{"compound": "PbCdSeTe", "space_group": "R3m", "system": "neutral Se-on-Pb antisite, 28-atom cell", "method": "SCAN0", "calculated max. energy gap near EF [eV]": 2.669, "calculated energy gap between occupied and unoccupied states [eV]": 2.669}
{"compound": "SrAuN", "space_group": "P4/nmm", "method": "vdW-DF-C09", "calculated E_gap [eV]": 0.00}
{"compound": "SbAsO3", "system": "2D sheet", "method": "DFT (r2SCAN)", "EA [eV]": 1.72}
{"compound": "L21 TiCu2Al", "system": "Ag replacing Al, 1 in 8", "method": "hybrid DFT (HSE06)", "substitution energy [eV]": 1.13}
{"compound": "(110)-oriented V4Mo5 surface", "space_group": "I4/mmm", "system": "12.9 Å film", "method": "hybrid DFT (HSE06)", "work function Φ [eV]": 4.69}
{"compound": "(110)-oriented Sc3In2Te6 surface", "space_group": "C2/m", "system": "17.8 Å film", "method": "DFT (PBEsol)", "near-Fermi-level density of states (DOS, window half-width ≈ 0.2 eV) [states/eV per atom]": 0.270}
{"compound": "TaNb2W3Al2", "space_group": "C2", "method": "DFT (r2SCAN)", "cell volume per atom [Å3/atom]": 16.3}
{"compound": "LiMnSb", "space_group": "P4/nmm", "system": "neutral Sb monovacancy, 24-atom cell", "method": "hybrid DFT (HSE06)", "calculated max. energy gap near EF [eV]": 0.637, "calculated energy gap between occupied and unoccupied states [eV]": 0.000}
{"compound": "NaIBr3", "space_group": "P-1", "method": "hybrid DFT (HSE06)", "remark": "doubtful", "harmonic mean of the directional hole effective masses [m_e]": 0.864}
{"compound": "Ta3NbO10", "space_group": "Cm", "system": "N replacing O (site 8 of 8), 10% N", "method": "optB86b-vdW", "total spin moment ms of the cell [μB]": 1, "largest single-site spin moment (m_max) [μB]": 0.468}
{"compound": "(10-10)-oriented Sc3RuRh2Ga3 surface", "space_group": "P-62m", "system": "12.6 Å film", "method": "BEEF-vdW", "work function Φ [eV]": 4.06}
{"compound": "Bi2Sb4Te9", "space_group": "P3m1", "system": "neutral Sb monovacancy (site 4 of 4), 45-atom cell", "method": "r2SCAN+D3(BJ)", "calculated max. energy gap near EF [eV]": 0.472, "calculated energy gap between occupied and unoccupied states [eV]": 0.000}
{"compound": "Rh3In4", "space_group": "R-3m", "system": "(0001) surface, 14.5 Å film", "method": "DFT (PBEsol)", "near-Fermi-level density of states (DOS, window half-width ≈ 0.2 eV) [states/eV per atom]": 0.485}
{"compound": "K3InBr4", "space_group": "I4/mmm", "system": "(100) surface, 9.8 Å film", "method": "hybrid DFT (HSE06)", "calculated E_gap [eV]": 3.47}
{"compound": "Nb3MoRu2", "system": "(010)-oriented slab, about 13 Å thick ({110} on the underlying cubic axes), with Ir for the outermost Ru", "method": "HISS", "near-Fermi-level density of states (DOS, window half-width ≈ 0.2 eV) [states/eV per atom]": 0.332}
{"compound": "SrCu3O4", "space_group": "P4/mmm", "system": "neutral Cu monovacancy (site 1 of 2), 32-atom cell", "method": "DFT (r2SCAN)", "remark": "doubtful", "total spin moment ms of the cell [μB]": 2.776}
{"compound": "Hg2SiS4", "space_group": "I-4", "system": "neutral Si vacancy, 35-atom cell, from the pure elements", "method": "hybrid DFT (HSE06)", "remark": "doubtful: it includes the strain energy of another functional's geometry", "formation energy [eV]": 4.48}
{"compound": "Mg2Sc2Ir4B", "space_group": "I4/mmm", "system": "Al replacing Mg, 1 in 8", "method": "DFT (r2SCAN)", "cell parameter a [Å]": 6.004, "c [Å]": 7.533, "average distance from the dopant atom to the nearest neighboring atom [Å]": 2.247, "relative change in mean atomic volume [%]": -0.490}
{"compound": "ScZrBi", "space_group": "I4/mmm", "system": "Ta substituting for Zr, 1 in 10", "method": "DFT (r2SCAN)", "cell parameter a [Å]": 4.229, "c [Å]": 16.14, "avg. dopant–NN distance (12 neighbors) [Å]": 3.152, "relative change in mean atomic volume [%]": -0.752}
{"compound": "(001)-oriented Zr3CoGe2 surface", "space_group": "Pnma", "system": "15.6 Å film", "method": "DFT (LDA)", "work function Φ [eV]": 4.24}
{"compound": "MnNi2Zn", "space_group": "I4/mmm", "method": "PET-OMat-S (machine-learned potential)", "bulk modulus B0 [GPa]": 144}
{"compound": "La3P2S", "space_group": "P-3m1", "system": "neutral La monovacancy (next to 3 P and 3 S), 54-atom cell", "method": "r2SCAN+D4+SOC", "remark": "doubtful", "near-Fermi-level density of states (DOS, window half-width ≈ 0.4 eV) [states/eV per atom]": 0.232}
{"compound": "Mo3CoNi2Si3", "space_group": "Imm2", "system": "(010) surface, 4.0 Å film", "method": "DFT (PBEsol)", "E_surf [J m-2]": 2.13}
{"compound": "CrTi3C2N2", "space_group": "P4mm", "system": "neutral Cr monovacancy, 32-atom cell, from the pure elements", "method": "r2SCAN+rVV10", "formation energy [eV]": 2.91}